Relaxed structures from a DFT study of the aqueous cleavage of the B-O bond of BF2-OSi(OH)3 (a cluster model of borosilicate glass) by acid hydrolysis with H3O⁺; 3 further explicit waters

They can include metastable forms and fragments. Learned potentials proposed many of the starting structures.

The products' complex (1 B, 2 F, 12 H, 8 O and 1 Si atoms, charge +1, singlet), relaxed in B3LYP-D4 in a continuum of water:
24
pbc="F F F"
O 0.608 2.071 0.482
Si 1.86 1.152 -0.028
O 1.455 0.68 -1.55
O 1.883 -0.226 0.862
O 3.314 1.853 0.1
B -0.595 -2.114 -0.766
F 0.435 -2.782 -1.397
F -1.8 -2.784 -0.79
O -1.954 1.034 -0.119
O -0.779 -0.79 -1.482
O -2.017 -0.736 1.973
O -0.224 -1.878 0.666
H 0.643 2.494 1.355
H 1.469 1.313 -2.286
H 2.705 -0.737 0.947
H -2.6 1.632 -0.529
H -1.16 1.576 0.094
H 0.599 -1.324 0.796
H -1.373 -0.102 -0.999
H 0.077 -0.304 -1.669
H -2.824 -1.266 2.072
H 3.508 2.708 -0.314
H -2.236 -0.024 1.327
H -0.993 -1.447 1.254
